Simulation summary

* Ga₃Al₂O₆(AsO₄) (R3̄): r2SCAN+rVV10 electron DOS mass 0.35 m_0, hole DOS mass 7.48 m_0, smallest vertical gap to the next band up among states near the conduction band edge 0.85 eV, smallest principal value of the conduction-band effective mass tensor 0.35 m_0, effective electron mass mn* in the direction of largest mass 0.37 m_0, splitting between the spin-up and spin-down conduction band minima 0.00 eV
* Mg₉Zn₂O₁₀(OH)F (P2/m): r2SCAN+rVV10 electron DOS mass 0.58 m_0, hole DOS mass 4.73 m_0, smallest vertical gap to the next band up among states near the conduction band edge 0.20 eV, smallest principal value of the conduction-band effective mass tensor 0.39 m_0, effective electron mass mn* in the direction of largest mass 9.52 m_0, splitting between the spin-up and spin-down conduction band minima 0.00 eV
* ZnAl₂S₄ (I4̄): DFT (r2SCAN) electron DOS mass 0.55 m_0, hole DOS mass 3.95 m_0, smallest vertical gap to the next band up among states near the conduction band edge 0.11 eV, smallest principal value of the conduction-band effective mass tensor 0.38 m_0, effective electron mass mn* in the direction of largest mass 0.86 m_0, splitting between the spin-up and spin-down conduction band minima 0.00 eV
* MgBe₃S₄ (Pmn2₁): a calculation of effective masses (r2SCAN on HSE06's structure, without spin-orbit coupling) electron DOS mass 0.91 m_0, hole DOS mass 1.35 m_0, ⟨mh*⟩ 1.16 m_0, smallest vertical gap to the next band up among states near the conduction band edge 0.14 eV, smallest principal value of the conduction-band effective mass tensor 0.37 m_0, effective electron mass mn* in the direction of largest mass 0.72 m_0
* CaMg₇Ni₂O₁₀ (C2/m): r2SCAN+U+rVV10, without spin-orbit coupling, at 300 K electron DOS mass 4.14 m_0, hole DOS mass 7.13 m_0
* Si₃C₂N₆ (R3̄c): a calculation of effective masses (r2SCAN on HSE06's structure, without spin-orbit coupling) electron DOS mass 4.07 m_0, hole DOS mass 1.95 m_0, ⟨mh*⟩ 1.17 m_0, smallest vertical gap to the next band up among states near the conduction band edge 0.00 eV, smallest principal value of the conduction-band effective mass tensor 0.93 m_0, effective electron mass mn* in the direction of largest mass 2.67 m_0
* HP1-SiS₂: r2SCAN, without spin-orbit coupling, at 300 K electron DOS mass 0.83 m_0, hole DOS mass 6.72 m_0
* Ga₂S₃ (Cmc2₁): r2SCAN+rVV10, without spin-orbit coupling, at 300 K electron DOS mass 0.29 m_0, hole DOS mass 2.51 m_0
* As₂S₃ (Ia3̄): r2SCAN+rVV10, without spin-orbit coupling, at 300 K electron DOS mass 1.91 m_0, hole DOS mass 12.62 m_0
* Mg₃In₂AlP₃Se₃ (Pmn2₁): r2SCAN+rVV10, without spin-orbit coupling, at 300 K electron DOS mass 0.19 m_0, hole DOS mass 1.35 m_0
* NiAs-type BaO (P63/mmc): DFT (r2SCAN) electron DOS mass 0.58 m_0, hole DOS mass 2.58 m_0, smallest vertical gap to the next band up among states near the conduction band edge 1.81 eV, smallest principal value of the conduction-band effective mass tensor 0.38 m_0, effective electron mass mn* in the direction of largest mass 0.69 m_0, splitting between the spin-up and spin-down conduction band minima 0.00 eV [lab value: BaO (phase not stated): electron mass = 0.59 m_e (600 K, Hall mobility)]
* Ag3VO4 (C2/c): r2SCAN+rVV10 electron DOS mass 2.64 m_0, hole DOS mass 2.44 m_0, smallest vertical gap to the next band up among states near the conduction band edge 0.72 eV, smallest principal value of the conduction-band effective mass tensor 0.91 m_0, effective electron mass mn* in the direction of largest mass 3.63 m_0, splitting between the spin-up and spin-down conduction band minima 0.00 eV
* NaDyO₂ (C2/c): r2SCAN+rVV10 electron DOS mass 1.09 m_0, hole DOS mass 5.56 m_0, smallest vertical gap to the next band up among states near the conduction band edge 0.00 eV, smallest principal value of the conduction-band effective mass tensor 0.58 m_0, effective electron mass mn* in the direction of largest mass 0.73 m_0, splitting between the spin-up and spin-down conduction band minima 0.00 eV
* TiSn₂O₆ (P4₂/mnm): a calculation of effective masses (r2SCAN on HSE06's structure, without spin-orbit coupling) electron DOS mass 1.16 m_0, hole DOS mass 1.60 m_0, ⟨mh*⟩ 1.64 m_0, smallest vertical gap to the next band up among states near the conduction band edge 0.88 eV, smallest principal value of the conduction-band effective mass tensor 0.59 m_0, effective electron mass mn* in the direction of largest mass 1.75 m_0
* Cu₃Al₇O₁₂ (P3̄1m): DFT (r2SCAN) electron DOS mass 1.22 m_0, hole DOS mass 7.67 m_0, smallest vertical gap to the next band up among states near the conduction band edge 1.74 eV, smallest principal value of the conduction-band effective mass tensor 0.78 m_0, effective electron mass mn* in the direction of largest mass 1.82 m_0, splitting between the spin-up and spin-down conduction band minima 0.00 eV
* Li₂MgSiSe₄ (I4̄): DFT (r2SCAN) electron DOS mass 1.56 m_0, hole DOS mass 4.16 m_0, smallest vertical gap to the next band up among states near the conduction band edge 0.04 eV, smallest principal value of the conduction-band effective mass tensor 0.65 m_0, effective electron mass mn* in the direction of largest mass 4.28 m_0, splitting between the spin-up and spin-down conduction band minima 0.00 eV
* Li₂TeO₄ (Pbcn): r2SCAN+rVV10 electron DOS mass 0.63 m_0, hole DOS mass 3.48 m_0, smallest vertical gap to the next band up among states near the conduction band edge 0.72 eV, smallest principal value of the conduction-band effective mass tensor 0.53 m_0, effective electron mass mn* in the direction of largest mass 0.96 m_0, splitting between the spin-up and spin-down conduction band minima 0.00 eV
* Pb₃Al₄O₉ (Cmm2): a calculation of effective masses (r2SCAN on HSE06's structure, without spin-orbit coupling) electron DOS mass 0.41 m_0, hole DOS mass 2.57 m_0, ⟨mh*⟩ 2.62 m_0, smallest vertical gap to the next band up among states near the conduction band edge 0.41 eV, smallest principal value of the conduction-band effective mass tensor 0.37 m_0, effective electron mass mn* in the direction of largest mass 0.46 m_0
* LuAcS₃ (Pnma): r2SCAN+rVV10, without spin-orbit coupling, at 300 K electron DOS mass 1.12 m_0, hole DOS mass 0.74 m_0
* Dy₆H₈O₃Cl₄ (P3m1): r2SCAN+rVV10 electron DOS mass 4.44 m_0, hole DOS mass 0.54 m_0, smallest vertical gap to the next band up among states near the conduction band edge 1.15 eV, smallest principal value of the conduction-band effective mass tensor 1.94 m_0, splitting between the spin-up and spin-down conduction band minima 0.00 eV, vertical energy gap from the conduction band edge to the next band up 1.15 eV
* Ba3In4O9 (R32): DFT (r2SCAN) electron DOS mass 0.28 m_0, hole DOS mass 11.12 m_0, smallest vertical gap to the next band up among states near the conduction band edge 2.56 eV, smallest principal value of the conduction-band effective mass tensor 0.26 m_0, effective electron mass mn* in the direction of largest mass 0.30 m_0, splitting between the spin-up and spin-down conduction band minima 0.00 eV
* 15R-SiC: DFT (r2SCAN) electron DOS mass 2.26 m_0, hole DOS mass 2.07 m_0, smallest vertical gap to the next band up among states near the conduction band edge 0.57 eV, smallest principal value of the conduction-band effective mass tensor 0.34 m_0, effective electron mass mn* in the direction of largest mass 7.38 m_0, splitting between the spin-up and spin-down conduction band minima 0.00 eV [lab value: electron mass = 1 m_e (15R)]
* NaLi5MgTe4 (P21/m): DFT (r2SCAN) electron DOS mass 1.07 m_0, hole DOS mass 1.60 m_0, average hole effective mass (r2SCAN) 1.25 m_0, smallest vertical gap to the next band up among states near the conduction band edge 0.00 eV, smallest principal value of the conduction-band effective mass tensor 0.38 m_0, effective electron mass mn* in the direction of largest mass 0.89 m_0
* Rb2PrTe2Br (P-3m1): r2SCAN+rVV10 electron DOS mass 2.24 m_0, hole DOS mass 1.93 m_0, smallest vertical gap to the next band up among states near the conduction band edge 1.71 eV, smallest principal value of the conduction-band effective mass tensor 0.48 m_0, effective electron mass mn* in the direction of largest mass 5.47 m_0, splitting between the spin-up and spin-down conduction band minima 0.00 eV